Calculated properties

[PET-OMAD-S (machine-learned potential)] AlGa2NP2 [I-4m2]: G_Hill = 50.94 GPa, E_Hill = 131.2 GPa, single-crystal elastic constant C11 = 181.0 GPa, single-crystal elastic constant C12 = 45.04 GPa, single-crystal elastic constant C13 = 82.59 GPa, single-crystal elastic constant C33 = 144.2 GPa
[SevenNet-0 (machine-learned potential)] La6AsP3Se2 [C2]: G_Hill = 29.20 GPa, E_Hill = 76.65 GPa, highest Gamma-point phonon wavenumber of the calculated cell = 250.6 cm^-1, La3As2Se–La3P2Se mixing energy (Immm endmembers as reference) = 0.607 meV atom⁻¹, νH = 0.312, vL (polycrystal) = 4.349 km/s
[PET-OMat-S+D3(BJ) (machine-learned potential)] magnesium phosphide (MgP2) [Pna21]: G_Hill = 24.08 GPa, E_Hill = 63.36 GPa, νH = 0.316, vL (polycrystal) = 6.489 km/s, transverse wave speed cT in a polycrystalline solid = 3.369 km/s, Debye characteristic temperature from elastic data = 397.6 K
[PET-OMat-S (machine-learned potential)] Y2Rh2PbSi [Imma]: G_Hill = 43.78 GPa, E_Hill = 111.3 GPa, highest Gamma-point phonon wavenumber of the calculated cell = 307.5 cm^-1, YRhSi–YRhPb mixing energy (P4/nmm endmembers as reference) = 58.31 meV atom⁻¹, νH = 0.271, vL (polycrystal) = 4.170 km/s
[PET-OMAD-S (machine-learned potential)] titanium tin nitride (Ti2SnN) [R-3m]: G_Hill = 39.50 GPa, E_Hill = 108.2 GPa, single-crystal elastic constant C11 = 201.6 GPa, single-crystal elastic constant C12 = 92.32 GPa, single-crystal elastic constant C13 = 111.5 GPa, single-crystal elastic constant C33 = 215.9 GPa
[MEAM (force field)] Mn-Fe-Ni compound MnFeNi10 [C2/m]: G_Hill = 80.26 GPa, E_Hill = 209.8 GPa, νH = 0.307, vL (polycrystal) = 5.775 km/s, transverse wave speed cT in a polycrystalline solid = 3.046 km/s, Debye characteristic temperature from elastic data = 453.7 K
[PET-OMAD-S+D3(BJ) (machine-learned potential)] ZrSn4S4Se6 [P3m1]: G_Hill = 24.09 GPa, E_Hill = 61.04 GPa, single-crystal elastic constant C11 = 117.3 GPa, single-crystal elastic constant C12 = 35.33 GPa, single-crystal elastic constant C13 = 25.06 GPa, single-crystal elastic constant C33 = 41.64 GPa
[SevenNet-0 (machine-learned potential)] Ta-W-Co compound Ta2WCo [Fm-3m]: G_Hill = 33.94 GPa, E_Hill = 97.28 GPa, single-crystal elastic constant C11 = 284.3 GPa, single-crystal elastic constant C12 = 222.9 GPa, single-crystal elastic constant C44 = 36.26 GPa, νH = 0.433
[PET-OMAD-S (machine-learned potential)] LaRu2Ga2C [P4/mmm]: G_Hill = 80.10 GPa, E_Hill = 203.2 GPa, single-crystal elastic constant C11 = 307.0 GPa, single-crystal elastic constant C12 = 108.1 GPa, single-crystal elastic constant C13 = 75.58 GPa, single-crystal elastic constant C33 = 211.8 GPa
[PET-OMat-S (machine-learned potential)] YNi4Al [Cmmm]: G_Hill = 68.66 GPa, E_Hill = 176.9 GPa, νH = 0.289, vL (polycrystal) = 5.787 km/s, transverse wave speed cT in a polycrystalline solid = 3.155 km/s, Debye characteristic temperature from elastic data = 434.0 K; vs expt.: YNi4Al (Haucke compound, P6/mmm): Debye temperature 449.4 K (polycrystal, calorimetric, low-temperature calorimetry)
[MACE-MPA-0 (machine-learned potential)] HgBeGe2P4 [I-4]: G_Hill = 31.92 GPa, E_Hill = 83.62 GPa, single-crystal elastic constant C11 = 97.50 GPa, single-crystal elastic constant C12 = 57.56 GPa, single-crystal elastic constant C13 = 60.27 GPa, single-crystal elastic constant C33 = 109.8 GPa
[PET-MAD-S 1.6+D3(BJ) (machine-learned potential)] Ca2PN3 [Cmc21]: G_Hill = 62.44 GPa, E_Hill = 161.7 GPa, νH = 0.295, vL (polycrystal) = 8.271 km/s, transverse wave speed cT in a polycrystalline solid = 4.461 km/s, Debye characteristic temperature from elastic data = 622.5 K
[MACE-MPA-0 (machine-learned potential)] barium strontium copper silicide (BaSrCu2Si2) [P-3m1]: G_Hill = 26.10 GPa, E_Hill = 65.81 GPa, single-crystal elastic constant C11 = 85.63 GPa, single-crystal elastic constant C12 = 37.12 GPa, single-crystal elastic constant C13 = 23.37 GPa, single-crystal elastic constant C33 = 76.49 GPa
[MACE-MPA-0+D3(BJ) (machine-learned potential)] Rb-K-Au-Bi compound RbK4AuBi2 [R-3m]: G_Hill = 6.21 GPa, E_Hill = 16.71 GPa, single-crystal elastic constant C11 = 33.80 GPa, single-crystal elastic constant C12 = 14.96 GPa, single-crystal elastic constant C13 = 7.72 GPa, single-crystal elastic constant C33 = 34.92 GPa
[PET-MAD-S 1.6+D3(BJ) (machine-learned potential)] InAt3 [C2/m]: G_Hill = 8.88 GPa, E_Hill = 23.36 GPa, νH = 0.315
[PET-OMat-S (machine-learned potential)] PbGe13 [I-4m2]: G_Hill = 34.26 GPa, E_Hill = 84.28 GPa, single-crystal elastic constant C11 = 101.7 GPa, single-crystal elastic constant C12 = 17.72 GPa, single-crystal elastic constant C13 = 36.14 GPa, single-crystal elastic constant C33 = 84.60 GPa
[MACE-MPA-0 (machine-learned potential)] Al4MnTi3Y2C2 [Fmmm] (remark: not the ground state): G_Hill = 64.21 GPa, E_Hill = 162.4 GPa, νH = 0.264, vL (polycrystal) = 6.856 km/s, transverse wave speed cT in a polycrystalline solid = 3.880 km/s, Debye characteristic temperature from elastic data = 504.7 K
[PBEsol] InPbO3 [P-31m]: G_Hill = 19.30 GPa, E_Hill = 52.37 GPa, single-crystal elastic constant C11 = 126.5 GPa, single-crystal elastic constant C12 = 50.41 GPa, single-crystal elastic constant C13 = 36.19 GPa, single-crystal elastic constant C33 = 74.66 GPa
[PET-OMAD-S+D3(BJ) (machine-learned potential)] ZnCd3Te4 [P3m1]: G_Hill = 14.37 GPa, E_Hill = 39.08 GPa, single-crystal elastic constant C11 = 64.14 GPa, single-crystal elastic constant C12 = 38.46 GPa, single-crystal elastic constant C13 = 32.37 GPa, single-crystal elastic constant C33 = 82.89 GPa
[r2SCAN] barium scandium bismuth oxide (Ba2ScBiO6) [R-3] (remark: doubtful: the cell is unstable against strain in DFT): G_Hill = 88.52 GPa, E_Hill = 218.7 GPa, single-crystal elastic constant C11 = 254.9 GPa, single-crystal elastic constant C12 = 78.39 GPa, single-crystal elastic constant C13 = 79.76 GPa, single-crystal elastic constant C33 = 253.5 GPa
[PET-OMAD-S (machine-learned potential)] scandium gallium aluminum nitride (Sc3GaAl2N6) [P-3m1]: G_Hill = 128.5 GPa, E_Hill = 323.3 GPa, single-crystal elastic constant C11 = 435.1 GPa, single-crystal elastic constant C12 = 131.3 GPa, single-crystal elastic constant C13 = 101.7 GPa, single-crystal elastic constant C33 = 464.4 GPa
[PBEsol] Ni-Pd-In compound Ni3PdIn8 [Pm-3m]: G_Hill = 38.58 GPa, E_Hill = 101.7 GPa, highest Gamma-point phonon wavenumber of the calculated cell = 193.7 cm^-1, PdIn2–NiIn2 mixing energy (Fm-3m endmembers as reference) = 2.805 meV atom⁻¹, νH = 0.319, vL (polycrystal) = 4.149 km/s
[PET-MAD-S 1.6 (machine-learned potential)] Sn2GePb2 [R-3m]: G_Hill = 18.02 GPa, E_Hill = 47.11 GPa, single-crystal elastic constant C11 = 66.92 GPa, single-crystal elastic constant C12 = 29.10 GPa, single-crystal elastic constant C13 = 26.05 GPa, single-crystal elastic constant C33 = 70.66 GPa
[PET-OMAD-S (machine-learned potential)] HgK2GeSe4 [I-42m]: G_Hill = 10.81 GPa, E_Hill = 27.86 GPa, single-crystal elastic constant C11 = 37.70 GPa, single-crystal elastic constant C12 = 13.00 GPa, single-crystal elastic constant C13 = 8.46 GPa, single-crystal elastic constant C33 = 66.66 GPa